- 2D PbSnS₂ (SnS prototype), top Sn+S, bottom Pb+S, diagonal-polar structure, own optimized cell: r2SCAN+rVV10 (remark: not checked against measurements) total energy minus that of the polar form 7.84 meV per 4-atom cell
- aqueous oxidation of the Si-Si bond of SiH₂F-SiH₃ (a silicon cluster model) by H₂O₂ with F⁻, microsolvated by 3 additional waters, 1 M etchant with its components preassociated, oxidation via a stepwise route: r2SCAN-D4/SMD//B3LYP-D4 (remark: this method missed its lab check; the change with temperature is unreliable) decadic logarithm of the Eyring–Polanyi rate per bond in s⁻¹ at 80 °C with the pre-formed etchant complex at 1 mol dm⁻³ 6.1
- cyclo[CH₂CH₂CHCHCHCHCHCH] on Al/Cu-terminated (001)-oriented η2-CuAl (axes chosen so that b < c < a): RPBE//rev-vdW-DF2 (remark: the same calculation in rev-vdW-DF2 missed its lab check on binding energies) adsorption Gibbs free energy ΔG_ads(T, p) at T = 200 °C and p = 10 Pa, harmonic approximation -0.01 eV, adsorption Gibbs free energy ΔG_ads(T, p) at T = 300 °C and p = 10 Pa, harmonic approximation 0.28 eV, adsorption Gibbs free energy ΔG_ads(T, p) at T = 400 °C and p = 10 Pa, harmonic approximation 0.57 eV
- Si-doped GaSb (F-43m, 6.25% of Ga sites substituted, 1.1×10²¹ cm⁻³), without spin-orbit coupling, r2SCAN+rVV10 cell size and shape kept as before doping, periodically spaced neutral dopants: HSE06 on r2SCAN geometries (remark: not checked against measurements) impurity potential seen by electrons 0.17 eV from E_C at a crystal momentum transfer of 1.03 Å⁻¹ (rms matrix element × V_cell) 58 eV Å³
- Rh self-diffusion along the coincidence interface of Rh(111) with N-terminated wurtzite AlN(000-1), 4:3 supercell match, relative rotation 30°, with the strain (-0.1% and -0.1%) applied to AlN: r²SCAN (remark: this method missed its lab check; an idealized interface; may depend on the cell's width) rhodium self-interstitial migration barrier, [1̄01] direction 0.03 eV, rhodium self-interstitial migration barrier, [12̄1] direction 0.03 eV
- non-crystalline In–Ga–Zn oxide with [In]:[Ga]:[Zn] = 1:3:2, O atom (bonded to 3 Ga and 1 Zn; 3.87 Å from the defect) at interstitial H (charge +1; as a hydroxyl; nearest metals Zn at 2.2 Å, Zn at 2.4 Å, In at 2.6 Å, Zn at 2.6 Å and Ga at 2.9 Å): r²SCAN (remark: such values missed their lab check; a learned potential made the glass) NQCC C_Q for ¹⁷O -2.24 MHz, η_Q 0.41
- N diffusion along the coherent interface of Rh(111) with Ru(0001), heterointerface cell of 1:1 surface cells at 0°, Ru lattice strained to fit by -0.6% and -0.6%: GGA-PBEsol (remark: the same calculation in r2SCAN missed its lab check; an idealized interface) interstitial N migration energy along [1̄01] 1.39 eV, interstitial N migration energy along [12̄1] 1.39 eV
- alpha-cristobalite SiO₂ (101) surface bearing 4.9 F per square nanometre, ligand transfer F* + Htfac → tfac* + HF (tfac = trifluoroacetylacetonate), which hands tfac to a top Si atom (originally bonded to 3 O and 1 F), 1.63 nm² surface cell: RPBE//r2SCAN+rVV10 (remark: not checked against measurements) E_ads of the reactant prior to reaction (more negative = stronger binding) 0.27 eV, reaction energy from the separated reactants to the adsorbed products, before desorption 1.81 eV, ΔE_r between separated reactants and separated products, surface in its lowest-lying structure found 1.37 eV